Computed values

fluorite-type PtGa2 [Fm-3m] (+3.38% shear strain between [110] and [001]) was studied in PET-OMat-S (machine-learned potential), where its lowest optical phonon at the zone centre (negative if imaginary) equals 147.6 cm⁻¹.